Simulation summary

formula  system  theory  remark  O 1s binding energy shift in the initial-state approximation, relative to the O mean in the pristine film [eV]  O 1s BE shift (initial state only, same atom, defective minus pristine) [eV]
InGaZnO$_4$ (amorphous, quench rate = 270 K/ps)  O atom (bonded to 1 In and 2 Ga; 2.90 Å from the defect) at interstitial H (charge -1; as H on metal; nearest metals Ga at 1.6 Å, Zn at 2.3 Å, Zn at 2.5 Å, In at 3.1 Å and Ga at 3.1 Å)  r²SCAN  not checked against measurements; a learned potential made the glass; usually not the lowest form at this charge; without the cell's charged background, about 0.2 eV higher per unit of positive charge; with the core hole its sign may differ  -0.34  -0.11